Simulation summary

Calculations on an In atom (bonded to 5 O; 3.08 Å from the defect) (the lower in coupling of 2 such) at an O vacancy with one H 3.6 Å away (charge -1; as H on metal; the missing O was bonded to 1 In, 2 Ga and 1 Zn; the metals nearest to the vacant site are Ga at 1.3 Å, In at 1.7 Å, Zn at 2.7 Å, Ga at 3.1 Å and Zn at 3.3 Å) in amorphous In-Ga-Zn oxide (In:Ga:Zn = 2:1:3) with r2SCAN (remark: such values missed their lab check, which had only other elements; a learned potential made the glass; metals trap two of the electrons, and in HSE06 such forms are almost never as stable as charge +1) yield a quadrupole coupling C_Q of ¹¹⁵In of -261 MHz and a field-gradient asymmetry η of 0.30. Calculations on La on Al's site next to Zn on Al's site in alpha-Al2O3 (space group R-3c) (in its lowest form at each charge) with DD-r2SCAN (remark: not checked against measurements) yield a relaxation volume (charge -1, Fermi level at the valence band top) of 22.8 Å³, a relaxation volume (charge -1, Fermi level at the conduction band bottom) of 14.8 Å³, a slope of the formation energy with tensile biaxial strain in the (001) plane (charge -1, Fermi level at the valence band top) of -900 meV/%, a slope of the formation energy with tensile strain under uniaxial stress along [100] (charge -1, Fermi level at the valence band top, minimum over orientations) of -346 meV/% and a slope of the formation energy with tensile strain under uniaxial stress along [100] (charge -1, Fermi level at the valence band top, maximum over orientations) of -295 meV/%. Calculations on a potassium-on-indium substitution in rhombohedral indium gallium zinc oxide (space group R3m) (ordered model, q = -2, n_def = 1×10²⁰ cm⁻³, without phonon-carrier scattering) with HSE06 (partly with r2SCAN force constants) + T-matrix and Boltzmann transport (remark: the same calculation in r2SCAN missed its lab check on dopants that give free carriers; the defect's scattering is probably a little low; the real, disordered material conducts heat much less well) yield a lattice thermal conductivity at 300 K (perpendicular to c) of 24.0 W/(m K) and a lattice thermal conductivity at 300 K (along c) of 16.2 W/(m K). Calculations on a Ga atom (bonded to 5 O; 3.83 Å from the defect) (the lower in shift of 2 such) at interstitial H (charge -1; as H on metal; nearest metals Ga at 1.8 Å, In at 1.9 Å, Ga at 2.5 Å, Ga at 2.9 Å and Ga at 3.1 Å) in amorphous indium-gallium oxide (2:1 In:Ga) with r2SCAN (remark: not checked against measurements; a learned potential made the glass; usually not the lowest form at this charge; without the cell's charged background, about 0.2 eV higher per unit of positive charge; with the core hole its sign may differ) yield an initial-state Ga 1s binding-energy shift (relative to its element's mean in the defect-free film) of -0.12 eV and an initial-state Ga 1s binding-energy shift (relative to the same atom without the defect) of 0.01 eV. With PBEsol at r2SCAN's lattice, we obtain for N on O's site next to a vacancy of Al in rhombohedral LaAlO3 (space group R-3c) (charge +2, C1 symmetry, local vibrational mode: the 3rd highest of 3 found about its light atoms) (remark: its lab check passed, but had no case like this) a harmonic wavenumber of 797 cm-1. Calculations on the etch step Cl2(g) → Cl (held as an anion, near the surface but with no covalent bond to it) + Cl (on its neighbour Si), with the surface's Si-Si parted (the first reaction of Cl2 near the Si-Si back bond of (*Si)2(*SiH)SiCl) on silicon (100)-(2×1) with a single hydrogen on each dimer atom (1.18 nm² surface cell) with HSE06-D3(BJ)//r2SCAN+rVV10 with a CCSD(T) cluster correction (remark: not checked against measurements; a structure isn't fully relaxed) yield an adsorption energy before reaction (negative if bound) of -0.29 eV and a reaction energy (from the separated reactants to the product) of 0.89 eV. Calculations on an ordered monolayer of the sulfonic acid C8H18O3S (R-SO3H → RSO3* + H*, R = octyl, H* on a surface anion) on bare (100)-oriented MgO surface (molecules packed at 4.55 per nm², 2 to a cell) with BEEF-vdW on rev-vdW-DF2 geometries (remark: this kind of calculation missed its lab check; such changes were mostly too negative) yield a change in work function on coating (the step in the vacuum level, with no band bending) of 1.44 eV. With r2SCAN+rVV10, we obtain for Fe_6 cluster on the clean GaAs(110) surface (remark: this method missed its lab check; reactions weren't searched for, so a lower one may exist) an energy of a form that breaks surface bonds, relative to the lowest intact form of -2.07 eV. Calculations on the tantalum–strontium complex (Ta_Zr–Sr_Zr) in m-zirconium dioxide (0 charge state, S = 1/2, symmetry close to C1) with HSE06 (remark: this charge is never the stable one) yield a net spin on all the O atoms of 1.02 electrons, a net spin on all the Sr atoms of 0.02 electrons, a net spin on all the Ta atoms of 0.00 electrons and a net spin on all the Zr atoms of -0.03 electrons. Calculations on the reaction Rh(hfac)* → Rh* + hfac* on Rh(100) (hfac: hexafluoroacetylacetonate) with harmonic transition-state theory on RPBE//rev-vdW-DF2 (remark: a bond is so stretched that an adsorbate may be little more than its pieces) yield a log10 of the forward rate constant in s⁻¹ (200 °C) of 8.2, a log10 of the forward rate constant in s⁻¹ (300 °C) of 8.9 and a log10 of the forward rate constant in s⁻¹ (400 °C) of 9.4. Calculations on the vacancy–magnesium complex (V_O–Mg_Hf) in HZO (space group Pc) (polar orthorhombic phase, Hf and Zr in alternate (001) planes, charge +1, spin 1/2, on the O site with 2 Hf and 1 Zr at a mean 2.11 Å, about C1 symmetry, nucleus: O with 2 Zr at 2.15 to 2.26 Å and 1 Mg at 2.21 Å, with the most spin) with r2SCAN on HSE06 geometries (remark: this charge is never the stable one) yield a quadrupole coupling eQVzz/h of ¹⁷O of -12.7 MHz and a net spin on the atom (in its Voronoi cell) of 0.755 electrons. With PBEsol on r2SCAN geometries, we obtain for an Ge atom inserted into amorphous Ta₄N₅ (inserted into the largest voids, then relaxed, average over sites) (remark: the same calculation in r2SCAN missed its lab check; a learned potential made the glass; other atoms move most in some hops; an estimate, as the glass settled further at some sites; some hops end in hardly any well; single hops understate the barrier to diffusion) a solution energy at the easiest hop's saddle (against bulk Ge) of 2.78 eV. Calculations on H₃PO₄-mediated Si–O bond hydrolysis in SiF₃–OSi(OSiH₃)₃ (SiO₂ cluster model) in water (3 additional explicit H₂O, etchant at 1 mol L⁻¹, associative reaction path) with r2SCAN-D4/SMD//B3LYP-D4 (remark: this method missed its lab check; a structure keeps a stray imaginary mode) yield a Gibbs energy of the third intermediate relative to the separated reactants (adduct, 25 °C) of 22.6 kJ/mol. With r2SCAN, we obtain for an O atom (neighbours Zn at 1.92 Å (which has 5 O), Zn at 1.94 Å (4 O), Ga at 1.95 Å (4 O), Zn at 2.02 Å (4 O); 3.64 Å from the defect) at interstitial H (charge -1; as H on metal; nearest metals Zn at 1.6 Å, Ga at 1.7 Å, Ga at 3.1 Å, Zn at 3.2 Å and Zn at 3.4 Å) in amorphous gallium-zinc oxide (1:5 Ga:Zn) (remark: such values missed their lab check; a learned potential made the glass; usually not the lowest form at this charge) a quadrupole coupling C_Q of ¹⁷O of 1.68 MHz and a field-gradient asymmetry η of 0.60. Calculations on the gas-phase dissociative electron attachment e⁻ + NiCl2(SMe2) → NiCl2⁻ + Me2S with CCSD(T)//ωB97X-D3(BJ) (remark: not checked against measurements) yield a thermochemical threshold energy at 0 K of -1.92 eV. With TASK, we obtain for a near-interface Si DB (three Si back bonds) with extra S in HfO₂/Si(001) (top interface HfO₂/Si(001), no. 1, 0.6 Å on the Si side) (remark: one site in one model; one charge is only metastable; a lower structure may be missing; the passivant also bonds to other atoms; the defect moves or rebonds away from this site; a nearby site is lower; a lower state of another sort isn't counted; includes a wider rearrangement of the stack; the same calculation in HSE06 missed its lab check) a transition level above valence band of Si (+1/0) of -0.57 eV. With r2SCAN, we obtain for Au on In's site in bixbyite In2O3 (space group Ia-3) (on the In site with 6 O neighbours at a mean 2.18 Å, net spin 1 μB at charge +1 and 0 μB at charge 0, in a metastable form at charge 0) (remark: one charge is never the lowest (negative U); such barriers missed their lab check, and real ones can be far lower) a classical capture barrier from the configuration-coordinate curves (electron capture at charge +1) of 0.07 eV and a Marcus capture barrier (electron capture at charge +1) of 0.05 eV. Calculations on an In atom (bonded to 5 O; to 6 O without the defect; 2.31 Å from the defect) at an O vacancy (charge 0; the missing O was bonded to 3 In and 2 Zn; nearest metals In at 1.5 Å, In at 2.3 Å, In at 2.4 Å, Zn at 2.4 Å and Zn at 2.5 Å) in a-In–Ga–Zn–O with cation ratio In:Ga:Zn = 4:1:1 with HSE06 on r2SCAN geometries (remark: such values missed their lab check, which had only other elements; a learned potential made the glass; the sign means little, as η is near 1) yield a quadrupole coupling C_Q of ¹¹⁵In of -163 MHz. Calculations on the protonolysis reaction BHCl₂(g) + H₂(g) → BH₂Cl(g) + HCl(g) with PW6B95-D3(BJ)//ωB97X-D3(BJ) (remark: the same calculation in ωB97M-V missed its lab check on activation energies) yield an activation enthalpy at 298 K (from separated reactants, singlet path) of 137.9 kJ/mol. Calculations on upward diffusion of subsurface phosphorus at the Co/Si-terminated (110) facet of CoSi₂ (P areal density 1.2 nm⁻², from the energetically preferred site 2.15–4.3 Å below the surface to that in the top 2.15 Å) with r2SCAN+rVV10 on rescaled rev-vdW-DF2 geometries (remark: not checked against measurements; the saddle leads to a state with a displaced host atom; not the effective barrier, as the route passes a lower minimum that would trap the atom) yield an energy of the saddle point relative to the starting site (without zero-point energy) of 0.20 eV. With r2SCAN on r2SCAN+rVV10 geometries, we obtain for a surface Pt atom (bonded to H and 9 Pt; level with the adsorbate-free surface's top heavy atom; one of 3 alike) beside the adsorbed product of the step Et* → CH2=CH2* + H* (earlier: Et is adsorbed alone) on adsorbate-free Pt (111) facet (surface coverage 0.94 nm⁻²) (remark: the program warned about the relaxation's electronic state; the product may have lower forms) a Bader charge of Pt (ground state) of -0.04 e and a Bader charge of Pt (with the core hole, counting its charge) of 0.03 e. Calculations on the band of the Si-O stretch of OH bonded to Si (mixed with the bend of OH bonded to Si; motion of the slab's own bonds; 5 modes per cell) at the reacting site before the step O-H* + GaMe3 → O-GaMe2* + CH4 on low-cristobalite SiO₂(101) (single-silanol coverage: 4.9 nm⁻²) (cell area 1.6 nm²) with rev-vdW-DF2 (remark: not checked against measurements) yield an infrared intensity (per cell, field normal to the surface) of 320 km/mol. Calculations on a vacancy of Pt beside an adatom of H in free-standing monolayer 1T-PtSe2 with r2SCAN+rVV10+SOC (remark: an unsure charge correction; such values missed their lab check) yield a transition level above valence band (-1/-2) of 1.93 eV, a transition level below conduction band (-1/-2) of -0.53 eV and a transition level relative to the vacuum level (-1/-2) of -3.82 eV. With B3LYP-D4/C-PCM, we obtain for the H₂O₂-induced oxidation in water of the Ge–Si linkage in a GeF₃–SiH₃ cluster representing SiGe (3 additional explicit water molecules, 1 M etchant, stepwise oxidation) (remark: this method missed its lab check; ωB97M-V's barriers for Ge and SiGe are far above those from measured etch rates) a Gibbs energy rise at 25 °C (between the two points that set ωB97M-V's barrier) of 51.4 kJ/mol.